Computed values

At the r2SCAN level, a Zn atom (neighbours O at 1.90 and 1.96 Å; H at 1.55 Å; nearest metal Zn at 2.98 Å; 1.55 Å from the defect) at an O vacancy holding two H (charge 0; as two H on metals; the missing O was bonded to 3 In and 1 Ga; nearest metals Ga at 1.9 Å, In at 2.3 Å, In at 2.4 Å, In at 2.8 Å and In at 3.6 Å) in amorphous InGaZnO4 of low density (5.53 g/cm³) (remark: not checked against measurements; a learned potential made the glass; includes a lasting rearrangement of the glass; with the core hole its sign may differ) shows a ΔE_B(Zn 1s, initial state) with respect to the pristine-film Zn average of 0.90 eV and a ΔE_B(Zn 1s, initial state) with respect to the same site in the defect-free cell of 0.25 eV.